HSE run on Bi7RuO8(NO3)8 [P2] finished: theoretical band gap E_g = 2.36 eV
HSE run on La2(CN2)3 [R-3c] finished: V/N = 19.3 Å³/atom